First-principles data

HSE06 run on AcCN2F (No. 11), Ge on the C site, 1 out of 6 finished: calculated widest gap near the Fermi level = 3.581 eV, calculated gap between filled and empty levels = 3.581 eV
r²SCAN run on Mg3Zn5O8 (No. 160), Y on the Mg site (site 3 of 3), 1 out of 9 finished: calculated widest gap near the Fermi level = 1.203 eV, calculated gap between filled and empty levels = 0.000 eV
rev-vdW-DF2 run on Sn2S3Se (No. 156), Br on the S site (site 1 of 3), 1 out of 12 finished: calculated widest gap near the Fermi level = 0.406 eV, calculated gap between filled and empty levels = 0.000 eV
PBEsol+D3(BJ) run on GaAl5As4Sb2 (No. 3), Be on the Al site (site 1 of 3), 1 out of 10 finished: calculated widest gap near the Fermi level = 0.664 eV, calculated gap between filled and empty levels = 0.000 eV